{"formula": "vacuum-separated ZrO₂ (101) slab containing 8 cation planes and constructed from the nonpolar orthorhombic structure (space group Pbcn)", "case": "Miller indices referred to a 5.0 × 5.6 × 5.2 Å cell, clean surface", "xc": "r2SCAN+rVV10", "remark": "not checked against measurements; the Pbcn crystal isn't quite a minimum; the film left that phase as it relaxed, and what it became depends on the search", "slab energy in excess of the bulk crystal divided by the total area of both surfaces [J m⁻²]": 1.289, "total energy relative to the bulk m-phase (P21/c) [meV per cation]": 550.2, "absolute vacuum-level difference between the two surfaces [eV]": 0.01}
{"formula": "Pca2_1 HfO₂ (011) slab in vacuum (8 cation layers)", "case": "spontaneous polarization along c, positive termination takes up 2 OH⁻ and negative termination 2 H⁺, both per 37 Å²", "xc": "PBEsol on r2SCAN+rVV10 geometries", "remark": "not checked against measurements; includes the effect of the field from its faces' net charge; it may have no barrier to the lower form; only metastable", "surface excess energy per unit area relative to the parent crystal and gaseous H₂O at 0 K, averaged over both sides [J m⁻²]": 1.041, "relative energy ΔE taking the bulk m-phase (P21/c) and isolated H₂O at 0 K as zero [meV per cation]": 361.7}
{"formula": "Pca2_1 Hf₀.₅Zr₀.₅O₂ (010) slab in vacuum (2 cation layers)", "case": "polar axis c, Hf and Zr in alternate planes, in-plane lattice relaxed, with areas as cut, bare", "xc": "r2SCAN+rVV10", "remark": "not checked against measurements; the film left that phase as it relaxed, and what it became depends on the search", "slab energy in excess of the bulk crystal divided by the total area of both surfaces [J m⁻²]": 1.926, "total energy relative to the bulk m-phase (P21/c) [meV per cation]": 1635.1, "absolute vacuum-level difference between the two surfaces [eV]": 0.00}